[r2SCAN meta-GGA] nitrogen incorporated in place of oxygen in an amorphous Ga-Zn-O network (Ga-to-Zn ratio of 1 to 2), in place of an O atom that had two Ga neighbors at 1.83 and 1.85 Å and one Zn neighbor at 1.99 Å (remark: a learned potential made the glass; not checked against measurements, and a related check on crystals missed; a single hole may be bound too weakly; one site in one model): donor level (+/0) below E_c = 1.45 eV, acceptor level (0/−) below E_c = 1.08 eV, donor level (+/0) above E_v = 0.11 eV, acceptor level (0/−) above E_v = 0.48 eV
[HSE06 on r2SCAN geometries] amorphous In-Ga-Zn oxide (In:Ga:Zn = 3:2:1), O atom (bonded to 1 In and 2 Ga; 3.03 Å from the defect) at an O vacancy holding one H (charge +1; as H on metal; the missing O was bonded to 3 In and 1 Ga; nearest metals Ga at 2.1 Å, In at 2.2 Å, In at 2.3 Å, In at 2.6 Å and Zn at 3.6 Å) (remark: such values missed their lab check; a learned potential made the glass): ¹⁷O quadrupolar coupling constant C_Q = 6.42 MHz
[r2SCAN+rVV10] free-standing (011) slab of polar orthorhombic (Pca21) ZrO2 with 8 cation layers, polar axis ∥ c, 3 O removed and 3 NH put in instead at each surface of a 38 Å² cell (remark: not checked against measurements; it may have no barrier to the lower form; only metastable): average cation Bader charge in cation layer 1 (counted from the positive polar surface) = 2.53 e, average cation Bader charge in cation layer 2 (counted from the positive polar surface) = 2.61 e, average cation Bader charge in cation layer 3 (counted from the positive polar surface) = 2.66 e, average cation Bader charge in cation layer 4 (counted from the positive polar surface) = 2.68 e, average cation Bader charge in cation layer 5 (counted from the positive polar surface) = 2.68 e, average cation Bader charge in cation layer 6 (counted from the positive polar surface) = 2.66 e
[r2SCAN-D4//ωB97X-D3(BJ)] the reactant complex of the gas-phase ligand exchange RhF6 + AlH3 → RhHF5 + AlH2F, quartet (remark: not checked against measurements): relative enthalpy at 298 K (vs. separated reactants) = -341.8 kJ/mol
[HSE06 on r2SCAN geometries] amorphous In-Ga-Zn-O (In:Ga:Zn = 1:1:2), In atom (neighbours O at 2.09, 2.13, 2.19, 2.20, 2.23 and 2.29 Å; nearest metal Zn at 2.99 Å; 5.05 Å from the defect) at an O vacancy (charge +1; the missing O was bonded to 1 Ga and 2 Zn; nearest metals Ga at 1.9 Å, Zn at 2.1 Å, Zn at 2.5 Å, Zn at 3.2 Å and Ga at 3.3 Å) (remark: a learned potential made the glass; this form is never the stable one in HSE06): s contribution to the local spin moment in the PAW sphere = 0.003 electrons, p-orbital spin population in the atom's PAW sphere = 0.002 electrons, d-projected spin population within the atomic PAW sphere = 0.001 electrons
[scalar-relativistic PBE0] isolated system of one neutral beryllium atom and one neutral copper atom, lowest-lying state found, central collision (b = 0), energy in the centre-of-mass frame (remark: not checked against measurements): distance of closest approach at 1 eV = 1.483 angstrom, distance of closest approach at 3 eV = 1.355 angstrom, distance of closest approach at 10 eV = 1.129 angstrom, distance of closest approach at 30 eV = 0.894 angstrom, distance of closest approach at 100 eV = 0.665 angstrom, distance of closest approach at 300 eV = 0.4736 angstrom
[ωB97X-D3(BJ)] gaseous SiMe2I2, name: diiododimethylsilane: energy of zero-point vibrations = 2.091 eV
[rev-vdW-DF2] HiPr-amd adsorbed on Si-terminated CoSi2(111), HiPr-amd: N,N'-diisopropylacetamidine (remark: this method missed its lab check): E_ads (negative if bound) = -1.57 eV, ΔE_form with CH4, NH3 and H2 gases as the energy reference = 5.13 eV
[ωB97M-V//ωB97X-D3(BJ)] dissociative (e,2e) reaction of gas-phase ReS yielding Re⁺ and atomic S (remark: not checked against measurements; a ground state's spin is unsure): minimum energy thermochemically required for the reaction at 0 K = 11.43 eV
[HSE06 on r2SCAN geometries] amorphous In-Ga-Zn-O (In:Ga:Zn = 4:2:3), Ga atom (bonded to 5 O; 3.56 Å from the defect) at an O vacancy holding one H (charge +1; as H on metal; the missing O was bonded to 2 In and 2 Zn; nearest metals In at 2.0 Å, Zn at 2.2 Å, In at 2.3 Å, Zn at 2.6 Å and In at 3.4 Å) (remark: such values missed their lab check; a learned potential made the glass): ⁷¹Ga quadrupole coupling C_Q (eQV_zz/h) = 14.4 MHz
[r2SCAN+rVV10] amorphous SiO2 with 4.1×10¹⁴ OH/cm², reaction O-H* + O-WCl4* → (O)2WCl3* + HCl (later ligand exchange; following O-H* + WCl5 → O-WCl4* + HCl; the grafted W is bonded to one O and one OH of the surface), 1.45 nm² surface cell (remark: not checked against measurements; one patch of a glass that a learned potential made): reaction energy to the separated products = 1.07 eV, reaction energy to the separated products at the best site found = 0.93 eV, reaction energy with products still adsorbed = 0.66 eV, energy needed to release the adsorbed product into the gas phase = 0.41 eV
[ωB97M-V//ωB97X-D3(BJ)] the gas-phase ion-pair formation e⁻ + C5F10O → i-C3F7⁻ + CF3CO⁺ + e⁻, parent molecule: perfluoro(3-methyl-2-butanone) (remark: not checked against measurements): minimum energy thermochemically required for the reaction at 0 K = 9.27 eV
[PBEsol ΔSCF on r2SCAN+rVV10 geometries] pristine α-Al2O3(0001), Zn atom (in CH3Zn; bonded to C, and to 2 O of the surface) of reacted ZnMe2 (split into CH3Zn (on O) and CH3 (on Al)), surface coverage 0.73 nm⁻² (remark: not checked against measurements; other products may be lower): core-level Zn 2p3/2 binding-energy shift (relative to Zn bonded to 2 C in gaseous ZnMe2) = -2.25 eV
[r2SCAN+rVV10//rev-vdW-DF2] AlH2(N(CH3)2) adsorbed on Al-terminated Al3Ti(110) (remark: the same calculation in rev-vdW-DF2 missed its lab check on binding energies; some starts fell apart, so it may be short-lived): harmonic free energy of adsorption at 10 Pa and 200 °C = -1.13 eV, harmonic free energy of adsorption at 10 Pa and 300 °C = -0.85 eV, harmonic free energy of adsorption at 10 Pa and 400 °C = -0.58 eV
[RPBE//r2SCAN+rVV10] clean Pt(111) surface after uptake of 7.5 Br atoms/nm², removal of one surface atom as PtBr(g), 0.80 nm² surface cell (remark: not checked against measurements; a rebuilt layer, which a real surface needn't reach; an upper bound): removal energy at the easiest site found, with any ligands taken from the surface = 3.18 eV
[HSE06+rVV10 on r2SCAN+rVV10 geometries] one Zn atom on free-standing pristine monolayer 1H-WS2 (remark: the same calculation in r2SCAN+rVV10 missed its lab check): E_ads at the most favorable site, referenced to the isolated atom, positive for binding = 0.19 eV, saddle-point energy for passing through, measured from the free-atom limit = 6.14 eV
[scalar-relativistic ωB97M-V] isolated system of one neutral argon atom and one neutral scandium atom, lowest state found, referenced to the free atoms (remark: not checked against measurements): interatomic potential energy U(r) at r = 3 Å = 0.197 eV, interatomic potential energy U(r) at r = 3.25 Å = 0.110 eV, interatomic potential energy U(r) at r = 3.5 Å = 0.052 eV
[DD-PBE0 + transition-state theory with r2SCAN prefactors] H_i in a-In-Ga-O (In:Ga = 1:5), S7 (180-atom structural model) (remark: a learned potential made the glass; the activation energy is too high, to judge by measurements): activation energy for defect diffusion (charge +1, 100–400 °C) = 1.37 eV, log10 of the Arrhenius prefactor of the diffusivity in cm²/s for charge +1 between 100 and 400 °C = -0.9
[r2SCAN+rVV10] Cu2O(100) model of the Cu native oxide, with 5.6 bridging OH sites per nm², reaction Ru(dmpd)2 → C14H21Ru* + H* (by C-H scission; Ru(dmpd)2 = bis(2,4-dimethylpentadienyl)ruthenium), 1.43 nm² supercell: r(H–O) for the bond formed, product structure = 1.02 angstrom, r(C–Cu) for the bond formed, product structure = 1.87 angstrom
[r2SCAN-D4//ωB97X-D3(BJ)] reaction HfH3(g) + e⁻ → HfH2(g) + H⁻(g) (remark: not checked against measurements): minimum energy thermochemically required for the reaction at 0 K = 2.51 eV
[B3LYP-D4/C-PCM] breaking of the Si-O bond in a cluster model of SiO2, Si(OSiH3)2(OH)-OSiH3, by H3PO4 with H3O⁺ participation in the aqueous phase, 3 more waters included explicitly, 1 mol dm⁻³ etchant with its components already associated, proceeds associatively (remark: this method missed its lab check): ΔG at 25 °C from the lower to the upper of the two points defining the ωB97M-V barrier = 66.8 kJ/mol
[RPBE//rev-vdW-DF2] the reaction Ta(N(CH3)2)2(NH2)* → Ta(N(CH3)2)2(NH)* + H* on N-terminated ε-TaN(10-11) (remark: this method puts whole depositions too far uphill): surface reaction energy ΔE, each adsorbate in its own cell = -1.46 eV
[DD-PBE0 on HSE06 geometries] diamond cubic elemental silicon (Fd-3m), (Pt_Si–C_Si) defect complex, charge -1, spin 1/2, about Cs symmetry, nucleus: Pt with 1 C at 2.19 Å and 3 Si at 2.34 to 2.40 Å, part of the defect and with the most spin (remark: transition-metal guests' couplings missed their lab check; the orbital term is left out, and may be large): axial hyperfine parameter b for platinum-195 (defined by A∥ = a + 2b) = 215 MHz
[ωB97M-V/C-PCM//B3LYP-D4] H3O⁺-assisted cleavage of the Si–N bond of Si(NH2)F2-NHSiH3 (a Si3N4 model cluster) by HF in water, 3 more waters included explicitly, 1 mol dm⁻³ etchant with its components already associated, proceeds associatively (remark: this method missed its lab check; the change with temperature is unreliable; probably overstates the barrier, as another protonated group would leave first; ωB97M-V's Si-N barriers are far below those from measured etch rates): log10 of the Eyring rate constant per bond (s⁻¹) at 80 °C and 1 M preassociated etchant = 3.6
[RPBE] Ru2Al3 (I4/mmm), off-center substitutional C at the Al site, Al 2a site (remark: not checked against measurements): ΔE_f relative to the most stable C site (Ru-rich limit set by E_f = 0 for a native defect) = 1.70 eV, ΔE_f relative to the most stable C site (Al-rich limit set by E_f = 0 for a native defect) = 2.42 eV, relative formation energy of C (most stable site = 0) at chemical potentials midway between the two limits = 1.73 eV
[r2SCAN+rVV10] initially bare Ru(0001), after adsorbing 7.9 N per nm², 0.76 nm² cell (remark: this method missed its lab check on level shifts): electron work function = 6.02 eV, change in surface work function compared with the surface before modification = 0.94 eV
[rev-vdW-DF2] zirconium trialuminide (ZrAl3) (I4/mmm), (101) facet, outer planes as cut: Zr/Al/Zr/Al at depths of 0.0/0.5/0.9/1.4 Å, axes: 4.0 × 4.0 × 17.3 Å (remark: not checked against measurements): E_vac − E_F = 3.6 eV; vs expt.: ZrAl3 (phase not stated): work function 3.31 eV (1400 K, approximate)
[rev-vdW-DF2] the reaction SiCl3* → SiCl2* + Cl* on Si-terminated TaSi2(10-12): r(Cl···Si) of the scissile bond in the transition structure = 2.48 angstrom, magnitude of the imaginary vibrational wavenumber at the saddle point, slab kept rigid = 77 cm-1, net Bader charge of the adsorbate at the transition state = -0.67 e, ΔZPE‡ (forward) = -0.02 eV
[HSE06 on r2SCAN geometries] InGaZnO4 (amorphous, low density, 5.24 g/cm³), Zn atom (neighbours O at 1.90, 1.92 and 1.93 Å; H at 1.79 Å; nearest metal In at 2.94 Å; 1.79 Å from the defect) at interstitial H (charge -1; as H on metal; nearest metals Zn at 1.8 Å, In at 1.9 Å, In at 2.8 Å, Ga at 2.8 Å and In at 3.1 Å) (remark: such values missed their lab check; a learned potential made the glass; usually not the lowest form at this charge): ⁶⁷Zn NMR quadrupolar coupling parameter C_Q = 29.7 MHz, quadrupolar asymmetry = 0.45
[r2SCAN on r2SCAN+rVV10 geometries] Si42C10O64 model of amorphous silicon oxycarbide containing 9 at.% carbon and no hydrogen, reaction Si-C + HF → Si-F + H-C of one molecule with one Si-C bond, one representative site: d(Si–C) = 1.89 Å, attacked Si neighbors 2 O + 2 C, leaving C neighbors 4 Si, ∠Si–C–Si = 82°, 112°, 120° from this bond (remark: not checked against measurements; the glass is a bond-switching model): pre-reaction complex (PRC) formation energy from the free gas molecule and the empty glass host = -0.23 eV
[r2SCAN+rVV10] clean Si(001)-2×1, with one As atom in the nearest like top site that isn't bonded to the site, reaction BH3(g) → BH2* + H* (dissociative adsorption) at the two atoms of one dimer (bare Si and bare Si), 2.36 nm² cell: d_B-Si (new bond, final state) = 1.94 angstrom, d_H-Si (new bond, final state) = 1.50 angstrom
[HSE06 on r2SCAN+rVV10 geometries] α-In2Se3 vdW bilayer stacked AcBbA BcCaB with fourfold coordination in the two inner cation planes, biaxially strained by +1%, stacking written from the bottom layer up, anion sites capitalized (remark: not checked against measurements; a layer's own planes slip at some shifts, so it may keep its form only by symmetry): calculated E_g = 1.2 eV